tetragonal TaCuAg2Te4 [P-42m] was studied in self-consistent phonons (a learned potential corrected by PBEsol, on DFT's structure as the potential relaxed it when warm), where its V(300 K) from SCPH with a PBEsol-corrected MLIP equals 29.43 Å3/atom and its SCPH anharmonicity score at room temperature for the structure relaxed by a PBEsol-corrected machine-learned interatomic potential equals 0.25.
cubic caesium hexafluoronickelate(IV) [Fm-3m] was studied in self-consistent phonons (a learned potential corrected by PBEsol, on DFT's structure as the potential relaxed it when warm), where its V(300 K) from SCPH with a PBEsol-corrected MLIP equals 20.22 Å3/atom and its SCPH anharmonicity score at room temperature for the structure relaxed by a PBEsol-corrected machine-learned interatomic potential equals 0.25.